Formula; Symmetry; System; Theory; Atomic volume [Å³ per atom]
CoNiGeSi; Pmn21, no. 31; -; MACE-MPA-0 (machine-learned potential); 12.6
ordered PbHf0.5Zr0.5O3; P4/mmm, no. 123; at a pressure of 16 GPa; LDA; 12.8